First-principles data

Compound & Symmetry & Case & Theory & Remark & Result \\
\hline
Bi2Sb2S3Te3 & R-3m & - & rVV10 & - & volume per atom 30 Å^3/atom \\
BaCaCu2P2 & P-3m1, no. 164 & - & PET-MAD-S 1.6 (machine-learned potential) & - & C44 43.30 GPa; Voigt-Reuss-Hill Poisson ratio ν_VRH 0.219; longitudinal sound speed in the polycrystalline material 5.160 km s⁻¹; polycrystalline shear wave velocity 3.094 km s⁻¹; Debye temperature from elastic constants 371.3 K \\
Lu2HfZrN2O4 & C2 & - & MACE-MPA-0+D3(BJ) (machine-learned potential) & - & minimum optical phonon frequency ω_min at the Γ point (imaginary modes negative) 78.74 cm⁻¹ \\
FePtNi10 & C2/m & -1.6% uniaxial strain along [010] & r2SCAN & - & lattice parameter along the a axis 7.151 angstrom; lattice constant b 6.984 angstrom; unit-cell edge length c 5.615 angstrom; mass per unit volume 10.47 g cm⁻³; ⟨d_NN⟩ 2.456 angstrom; minimum distance from Pt to its nearest neighbors 2.499 angstrom \\
InAlTe2 & C2/m, no. 12 & - & HSE06 & - & DOS within ~0.4 eV of E_F 0.151 states/eV per atom \\
Ca2H3Cl & P-3m1 & - & r²SCAN+D3(BJ) & - & highest Gamma-point phonon wavenumber of the calculated cell 1193 cm⁻¹ \\
W3Zn2CdGe6 & Fmmm, no. 69 & - & PBEsol & - & minimum optical phonon frequency ω_min at the Γ point (imaginary modes negative) -98.88 cm⁻¹ \\
Ga3AlP4 & Cm & - & r2SCAN & without LO-TO splitting & top zone-centre optical mode 465 cm⁻¹ \\
LiHgBiF6 & P3, no. 143 & - & DSH & - & calculated minimum direct band gap 7.397 eV \\
MoAu3Zn2 & P4/mmm, no. 123 & on the lattice of MoRh3Zn2 & PBEsol & - & ρ_0λ along c 13.91 10⁻¹⁶ Ω m² \\
NiTiAl2 & P3m1 & - & HSE06 & - & C13 67.88 GPa; C33 243.3 GPa; C44 21.73 GPa; Voigt-Reuss-Hill Poisson ratio ν_VRH 0.393; longitudinal sound speed in the polycrystalline material 5.792 km s⁻¹; polycrystalline shear wave velocity 2.432 km s⁻¹ \\
Ga3Al2As2Sb3 & R3m, no. 160 & - & HSE06 & - & calculated minimum direct band gap 0.887 eV \\
RuNiCu & I4mm, no. 107 & - & r2SCAN & - & basal-plane resistivity due to electron-phonon scattering at room temperature 16.70 micro-ohm cm; phonon contribution to the c-axis resistivity at room temperature 25.98 micro-ohm cm; λ_ep 0.495; mean free path of electrons at room temperature 3.905 nm \\
Au2Al2Se3Te & C2 & - & PET-MAD-S 1.6 (machine-learned potential) & without LO-TO splitting & top zone-centre optical mode 363 cm⁻¹ \\
CsScS2 & P-3m1, no. 164 & - & LDA & - & volume per atom 24 Å^3/atom \\
Mg2ScPd3 & P4/mmm & -1.5% uniaxial strain along [110] & TM & - & DOS within ~0.2 eV of E_F 0.471 states/eV per atom \\